compound, space group, case, measured, theory, result
ordered CsCl0.6Br0.4, Cmmm, -, -, PBE0@PBE, calculated lowest direct band-gap energy E_dir 6.844 eV
W2MoN3, P3m1, ε_biax = -1% in the (0001) plane, -, AM05, V/N 11 Å³/atom
TiZr2O6, P-3m1, -, -, rSCAN, V/N 10 Å³/atom
SrWO3, Pm-3m, same cell size and shape as BaWO3, -, r²SCAN, DOS within ~0.2 eV of E_F 0.350 states/eV per atom; Hill-averaged shear modulus G_H 74.78 GPa; Young's modulus E in the Hill approximation 196.0 GPa; elastic tensor component C11 331.7 GPa; elastic tensor component C12 93.03 GPa; elastic tensor component C44 54.18 GPa
VFe3N, P4/mmm, ε_biax = -1.5% in the (110) plane, -, DFT-LDA, DOS within ~0.2 eV of E_F 1.039 states/eV per atom; spin polarization near E_F 12.54 %; largest local magnetic moment (spin contribution) 2.095 Bohr magnetons
ordered ZnSe0.5Te0.5, P3m1, ε_biax = -1% in the (10-10) plane, -, GGA-PBE, CBM effective mass 0.08 m_0
PbSnSTe, P4/mmm, at 1 GPa, -, PET-OMat-S (machine-learned potential), V/N 30 Å³/atom
CuAu-ordered GaP0.5As0.5, -, ε_biax = -1.6% in the (001) plane, "unstrained GaP0.5As0.5 (alloy, F-43m): band gap = 2.05 eV", HSE06@PBE, calculated band-gap energy 1.7 eV